* pristine NiSi(010) in the Pnma setting with b as the smallest lattice parameter, C atom (in C3H9Si; bonded to 3 H and Si; one of 3 alike) of reacted SiMe3Cl (split into C3H9Si (on Si) and Cl (on Si)), at a coverage of 0.89/nm²: r2SCAN ΔSCF on r2SCAN+rVV10 geometries (remark: its lab check passed, but had no case like this; the thin slab distorts; the surface is metastable, as it has a lower form; other products may be lower) binding energy of the C 1s photoemission line (zero at the Fermi level, calibrated using one measured line) 283.61 eV
* aqueous cleavage of the B-O bond of [B(OH)3-OSiH3]⁻ (a cluster model of borosilicate glass) by F⁻, 3 additional explicit water molecules, 1 M etchant, dissociative pathway: LC-ωPBE-D3(BJ)/SMD//B3LYP-D4 (remark: this method missed its lab check; continuum solvation is poor at so high a charge) maximum Gibbs energy rise from the reactants or any minimum to a later transition state at 25 °C 72.8 kJ/mol, log10 k (Eyring, per bond, k in s⁻¹, 25 °C, 1 M etchant) 0.0
* polar orthorhombic ZrO2 whose cation sites are 6.25% La and 6.25% Gd, with 3.12% of the O sites vacant to compensate, zero external stress, one Zr28La2Gd2O62 SQS supercell, one domain, index 1 for the long axis and 3 for the polar axis, pointing along P relative to fluorite: r2SCAN+rVV10 (remark: not checked against measurements; the polar phase is strongly distorted; functionals disagree widely) piezoelectric modulus e33 0.13 C m⁻²
* N-doped monoclinic Hf0.5Zr0.5O2 (P21/c) with N on 3.12% of anion sites and charge-compensating vacancies on 1.56% of O sites, epitaxially strained to the (001) plane of the polar phase at +2% biaxial strain, in its own lowest-energy orientation, single Hf16Zr16O61N2 SQS: DFT (LDA) (remark: not checked against measurements) minimum pseudocubic lattice parameter 5.097 angstrom, length of the middle pseudocubic axis 5.099 angstrom, longest pseudocubic lattice parameter 5.298 angstrom